Simulation summary

Crystal  System  Theory  Remark  Height h above the top non-H atom of the adsorbate-free slab [Å]
α-cristobalite SiO2(101) with 4.9 single silanols per nm²  F atom (in F4P; bonded to P; F-P 1.55 Å; one of 2 alike) of reacted PF5 (split into F4HOP (with OH from the slab, with no bond to the surface) and F (on Si)), coverage 0.61 per nm²  r²SCAN+rVV10  other products may be lower  2.5
bare non-crystalline Al2O3  Cl atom (in Cl3Ti; bonded to Ti; Cl-Ti 2.22 Å) of reacted TiCl4 (split into Cl3Ti (on Al and O) and Cl (on Al)), θ = 0.90 nm⁻²  r²SCAN+rVV10  one small patch, and a learned potential made the glass; other products may be lower  1.7